Simulation summary

With r2SCAN, we obtain for the (3-2-12) surface of Ca7SnTa12O38 (R3) a surface energy σ of 0.89 J/m^2.

With RPBE, we obtain for the (105) surface of CePt2In6Pb (I4/mmm) a surface energy σ of 0.59 J/m^2.

Calculations on CaPt5(11-21) surface (P6/mmm, No. 191) with r2SCAN yield a surface energy σ of 1.65 J/m^2.

Calculations on Zr6Ni2N(001) surface (C2/m, No. 12) (no spin) with PBEsol yield a surface energy σ of 1.93 J/m^2.

Calculations on the (132) surface of Ga2AlN3 (Imm2) with r2SCAN+rVV10 yield a surface energy σ of 2.42 J/m^2.

With r2SCAN, we obtain for Pt3Be2(11-21) surface (P-3m1, No. 164) a surface energy σ of 2.25 J/m^2.

With r2SCAN+rVV10, we obtain for Ti2TcIr(210) surface (Fm-3m, No. 225) a surface energy σ of 3.51 J/m^2.

Calculations on Zr2NiP(012) surface (P21/m, No. 11) (no spin) with r2SCAN yield a surface energy σ of 1.69 J/m^2.

With r2SCAN+rVV10, we obtain for the (11-1) surface of NiIrSb6 (C2/m) (no spin) a surface energy σ of 0.96 J/m^2.

With r2SCAN, we obtain for LiTa5Ru6(101) surface (Immm, No. 71) a surface energy σ of 2.60 J/m^2.

With r2SCAN, we obtain for Ba6BiP3(001) surface (P21/m, No. 11) (remark: may be polar) a surface energy σ of 0.52 J/m^2.

With r2SCAN, we obtain for the (11-21) surface of YAgSn (P-62m) a surface energy σ of 1.07 J/m^2.

With r2SCAN, we obtain for Y2AgCd(001) surface (P4/mmm, No. 123) a surface energy σ of 1.23 J/m^2.

Calculations on TiCoPt(111) surface (Cmcm, No. 63) with r2SCAN yield a surface energy σ of 2.13 J/m^2.

Calculations on γ-lithium aluminium oxide(103) surface with r2SCAN yield a surface energy σ of 1.60 J/m^2.

Calculations on Pd2Bi(110) surface (I4/mmm, No. 139) with r2SCAN yield a surface energy σ of 0.70 J/m^2.